When the dissociation of adsorbed CH3CHC(O)CHC into adsorbed CH3CC(O)CHC and H on Ru(0001) is calculated with harmonic transition-state theory on rev-vdW-DF2 (remark: this method missed its lab check on barriers), the log₁₀ of the forward rate constant kf (s⁻¹) at 200 °C is 6.8, the log₁₀ of the forward rate constant kf (s⁻¹) at 300 °C is 8.0, the log₁₀ of the forward rate constant kf (s⁻¹) at 400 °C is 8.8 and the 300 °C reverse rate constant per site at unit coverages, log10(k/s⁻¹) is 7.9.

We ran harmonic transition-state theory on optB88-vdW//rev-vdW-DF2 on splitting of Rh(CO)4* into co-products Rh(CO)3* and CO* on the (111) face of rhodium (remark: the same calculation in rev-vdW-DF2 missed its lab check on barriers; a ligand is bound by another atom than usual; no saddle, as the path falls straight to the products) and found that its log₁₀ of the forward rate constant kf (s⁻¹) at 200 °C is 12.5, its log₁₀ of the forward rate constant kf (s⁻¹) at 300 °C is 12.5 and its log₁₀ of the forward rate constant kf (s⁻¹) at 400 °C is 12.5.

When the reaction MoH(cyclo[CCHCHCHCH])(CO)3* → MoH(CO)3* + cyclo[CCHCHCHCH]* on Mo(110) is calculated with harmonic transition-state theory on r2SCAN+rVV10//rev-vdW-DF2 (remark: the same calculation in rev-vdW-DF2 missed its lab check on barriers; the barrier may be far too high, as the path may not begin at the reactant's lowest pose), the log₁₀ of the forward rate constant kf (s⁻¹) at 200 °C is 5.0, the log₁₀ of the forward rate constant kf (s⁻¹) at 300 °C is 6.4, the log₁₀ of the forward rate constant kf (s⁻¹) at 400 °C is 7.4 and the 300 °C reverse rate constant per site at unit coverages, log10(k/s⁻¹) is 1.1.

We ran harmonic transition-state theory on optB88-vdW//rev-vdW-DF2 on dissociation of adsorbed AlH2(N(CH3)3) into adsorbed AlH(N(CH3)3) and an adsorbed H atom on the (111) surface of Ir (remark: the same calculation in rev-vdW-DF2 missed its lab check on barriers) and found that its log₁₀ of the forward rate constant kf (s⁻¹) at 200 °C is 12.1, its log₁₀ of the forward rate constant kf (s⁻¹) at 300 °C is 12.3 and its log₁₀ of the forward rate constant kf (s⁻¹) at 400 °C is 12.5.

We ran harmonic transition-state theory on rev-vdW-DF2 on the dissociation of adsorbed CH3C(O)CHC(CH2)O into adsorbed CH2C(O)CHC(CH2)O and H on Pt(111) (remark: this method missed its lab check on barriers) and found that its log₁₀ of the forward rate constant kf (s⁻¹) at 200 °C is 5.0, its log₁₀ of the forward rate constant kf (s⁻¹) at 300 °C is 6.2, its log₁₀ of the forward rate constant kf (s⁻¹) at 400 °C is 7.1 and its 300 °C reverse rate constant per site at unit coverages, log10(k/s⁻¹) is 5.4.

We ran harmonic transition-state theory on optB88-vdW//rev-vdW-DF2 on the reaction SiCl2F* → SiClF* + Cl* on Si-terminated IrSi(011) (axes b < a < c) (remark: the same calculation in rev-vdW-DF2 missed its lab check on barriers) and found that its log₁₀ of the forward rate constant kf (s⁻¹) at 200 °C is 12.4, its log₁₀ of the forward rate constant kf (s⁻¹) at 300 °C is 12.4, its log₁₀ of the forward rate constant kf (s⁻¹) at 400 °C is 12.5 and its 300 °C reverse rate constant per site at unit coverages, log10(k/s⁻¹) is 7.2.

When the decomposition of *CH3C to *CH3 and *C over CsCl-type RuSi(110) with mixed Ru/Si termination is calculated with harmonic transition-state theory on RPBE//rev-vdW-DF2, the log₁₀ of the forward rate constant kf (s⁻¹) at 200 °C is -6.4, the log₁₀ of the forward rate constant kf (s⁻¹) at 300 °C is -3.0, the log₁₀ of the forward rate constant kf (s⁻¹) at 400 °C is -0.6 and the 300 °C reverse rate constant per site at unit coverages, log10(k/s⁻¹) is 5.3.

We ran harmonic transition-state theory on RPBE//rev-vdW-DF2 on SiH2CH3(ads) → CH3(ads) + SiH2(ads) on Si-terminated t-MoSi2(112) (remark: only an estimate, as no saddle converged) and found that its log₁₀ of the forward rate constant kf (s⁻¹) at 200 °C is 0.2, its log₁₀ of the forward rate constant kf (s⁻¹) at 300 °C is 2.3, its log₁₀ of the forward rate constant kf (s⁻¹) at 400 °C is 3.7 and its 300 °C reverse rate constant per site at unit coverages, log10(k/s⁻¹) is 1.0.

We ran harmonic transition-state theory on optB88-vdW//rev-vdW-DF2 on the reaction SiBr2Cl* → SiBr2* + Cl* on Si-terminated C54-TiSi2(111) (remark: the same calculation in rev-vdW-DF2 missed its lab check on barriers) and found that its log₁₀ of the forward rate constant kf (s⁻¹) at 200 °C is 10.4, its log₁₀ of the forward rate constant kf (s⁻¹) at 300 °C is 10.8, its log₁₀ of the forward rate constant kf (s⁻¹) at 400 °C is 11.1 and its 300 °C reverse rate constant per site at unit coverages, log10(k/s⁻¹) is 11.6.

When the reaction Mo(NH2)Cp2* → Mo(NH2)(Cp)* + (Cp)* on Mo/N-terminated β-Mo2N(001) is calculated with harmonic transition-state theory on r2SCAN+rVV10//rev-vdW-DF2 (remark: the same calculation in rev-vdW-DF2 missed its lab check on barriers), the log₁₀ of the forward rate constant kf (s⁻¹) at 200 °C is 4.9, the log₁₀ of the forward rate constant kf (s⁻¹) at 300 °C is 6.3, the log₁₀ of the forward rate constant kf (s⁻¹) at 400 °C is 7.3 and the 300 °C reverse rate constant per site at unit coverages, log10(k/s⁻¹) is -0.6.

We ran harmonic transition-state theory on optB88-vdW//rev-vdW-DF2 on the reaction C2H5* + O* → C2H4* + OH* on W(110) (remark: the same calculation in rev-vdW-DF2 missed its lab check on barriers) and found that its base-10 logarithm of the per-site forward rate constant in s⁻¹ at 200 °C and unit coverages is 0.1, its base-10 logarithm of the per-site forward rate constant in s⁻¹ at 300 °C and unit coverages is 2.3, its base-10 logarithm of the per-site forward rate constant in s⁻¹ at 400 °C and unit coverages is 3.9 and its 300 °C reverse rate constant per site at unit coverages, log10(k/s⁻¹) is 8.2.

We ran harmonic transition-state theory on RPBE//rev-vdW-DF2 on the dissociation of adsorbed SiCl into adsorbed Cl and adsorbed Si on the Si-terminated Mo5Si3(110) surface (remark: the saddle is mainly another motion than the bond's breaking) and found that its log₁₀ of the forward rate constant kf (s⁻¹) at 200 °C is 2.9, its log₁₀ of the forward rate constant kf (s⁻¹) at 300 °C is 4.6, its log₁₀ of the forward rate constant kf (s⁻¹) at 400 °C is 5.8 and its 300 °C reverse rate constant per site at unit coverages, log10(k/s⁻¹) is 5.1.

When loss of one H atom from adsorbed CHCHCC to the surface, forming CHCCC* and H*, on Al-terminated Al3Ta(110) is calculated with harmonic transition-state theory on RPBE//rev-vdW-DF2 (remark: the surface itself rearranges), the log₁₀ of the forward rate constant kf (s⁻¹) at 200 °C is -9.4, the log₁₀ of the forward rate constant kf (s⁻¹) at 300 °C is -5.5, the log₁₀ of the forward rate constant kf (s⁻¹) at 400 °C is -2.7 and the 300 °C reverse rate constant per site at unit coverages, log10(k/s⁻¹) is 6.1.

We ran harmonic transition-state theory on r2SCAN+rVV10//rev-vdW-DF2 on Cu(CH3C(O)CHC(CH2)O)* → Cu* + CH3C(O)CHC(CH2)O* on θ-CuAl2(001) (Al termination) (remark: the same calculation in rev-vdW-DF2 missed its lab check on barriers) and found that its log₁₀ of the forward rate constant kf (s⁻¹) at 200 °C is 9.5, its log₁₀ of the forward rate constant kf (s⁻¹) at 300 °C is 10.1 and its log₁₀ of the forward rate constant kf (s⁻¹) at 400 °C is 10.5.

We ran harmonic transition-state theory on r2SCAN+rVV10//rev-vdW-DF2 on the conversion of adsorbed TaI5 and adsorbed SiCl3 into adsorbed TaI4 and adsorbed SiCl3I on Si-terminated TaSi2(10-12) (remark: the same calculation in rev-vdW-DF2 missed its lab check on barriers; the barrier may be far too high, as the path may not begin at the reactant's lowest pose; only an estimate, as no saddle converged; further bonds break past the saddle) and found that its base-10 logarithm of the per-site forward rate constant in s⁻¹ at 200 °C and unit coverages is 2.3, its base-10 logarithm of the per-site forward rate constant in s⁻¹ at 300 °C and unit coverages is 4.1, its base-10 logarithm of the per-site forward rate constant in s⁻¹ at 400 °C and unit coverages is 5.3 and its 300 °C reverse rate constant per site at unit coverages, log10(k/s⁻¹) is 3.7.

When the reaction Ti(NH3)F2* → TiF2* + NH3* on N/Ti-terminated TiN(100) is calculated with harmonic transition-state theory on optB88-vdW//rev-vdW-DF2 (remark: the same calculation in rev-vdW-DF2 missed its lab check on barriers), the log₁₀ of the forward rate constant kf (s⁻¹) at 200 °C is 6.7, the log₁₀ of the forward rate constant kf (s⁻¹) at 300 °C is 7.7, the log₁₀ of the forward rate constant kf (s⁻¹) at 400 °C is 8.4 and the 300 °C reverse rate constant per site at unit coverages, log10(k/s⁻¹) is 9.3.

We ran harmonic transition-state theory on rev-vdW-DF2 on the dissociation of adsorbed CCCHCHCHO into adsorbed CHCHCHCC and O on Cu(111) (remark: this method missed its lab check on barriers) and found that its log₁₀ of the forward rate constant kf (s⁻¹) at 200 °C is -3.9, its log₁₀ of the forward rate constant kf (s⁻¹) at 300 °C is -1.1, its log₁₀ of the forward rate constant kf (s⁻¹) at 400 °C is 0.9 and its 300 °C reverse rate constant per site at unit coverages, log10(k/s⁻¹) is 4.6.

We ran harmonic transition-state theory on rev-vdW-DF2 on scission of surface-bound Co(CO)(NO) into surface-bound Co(NO) and CO on the Al/Co termination of CoAl(110) (remark: this method missed its lab check on barriers) and found that its log₁₀ of the forward rate constant kf (s⁻¹) at 200 °C is 10.4, its log₁₀ of the forward rate constant kf (s⁻¹) at 300 °C is 11.1, its log₁₀ of the forward rate constant kf (s⁻¹) at 400 °C is 11.6 and its 300 °C reverse rate constant per site at unit coverages, log10(k/s⁻¹) is 9.7.

We ran harmonic transition-state theory on rev-vdW-DF2 on the reaction Al(C2H5)(Cp)* → Al(Cp)* + C2H5* on Al/Ni-terminated NiAl(110) (remark: this method missed its lab check on barriers) and found that its log₁₀ of the forward rate constant kf (s⁻¹) at 200 °C is 8.5, its log₁₀ of the forward rate constant kf (s⁻¹) at 300 °C is 9.1, its log₁₀ of the forward rate constant kf (s⁻¹) at 400 °C is 9.5 and its 300 °C reverse rate constant per site at unit coverages, log10(k/s⁻¹) is 8.9.

When the reaction CH3NCH2* → CH3NCH* + H* on Ni-terminated δ-Ni2Si(100) (axes b < a < c) is calculated with harmonic transition-state theory on optB88-vdW//rev-vdW-DF2 (remark: the same calculation in rev-vdW-DF2 missed its lab check on barriers), the log₁₀ of the forward rate constant kf (s⁻¹) at 200 °C is 8.0, the log₁₀ of the forward rate constant kf (s⁻¹) at 300 °C is 8.7, the log₁₀ of the forward rate constant kf (s⁻¹) at 400 °C is 9.2, the 300 °C reverse rate constant per site at unit coverages, log10(k/s⁻¹) is 8.9 and the log10 of the reactive uptake coefficient per gas-surface collision at T = 300 °C is 0.0.

When the elementary step SiI3CH2CHCH2* → SiI2CH2CHCH2* + I* at the Ni/Si-terminated (111) surface of NiSi is calculated with harmonic transition-state theory on rev-vdW-DF2 (remark: this method missed its lab check on barriers), the log₁₀ of the forward rate constant kf (s⁻¹) at 200 °C is 9.1, the log₁₀ of the forward rate constant kf (s⁻¹) at 300 °C is 9.7, the log₁₀ of the forward rate constant kf (s⁻¹) at 400 °C is 10.2, the 300 °C reverse rate constant per site at unit coverages, log10(k/s⁻¹) is -6.0 and the log10 of the reactive uptake coefficient per gas-surface collision at T = 300 °C is 0.0.

When W(CH3)3(ads) → W(CH3)2(ads) + CH3(ads) on Si-terminated t-WSi2(112) is calculated with harmonic transition-state theory on rev-vdW-DF2 (remark: this method missed its lab check on barriers; the saddle has no imaginary mode on a rigid slab; further bonds break past the saddle), the log₁₀ of the forward rate constant kf (s⁻¹) at 200 °C is 10.2, the log₁₀ of the forward rate constant kf (s⁻¹) at 300 °C is 10.7, the log₁₀ of the forward rate constant kf (s⁻¹) at 400 °C is 11.0 and the 300 °C reverse rate constant per site at unit coverages, log10(k/s⁻¹) is -5.8.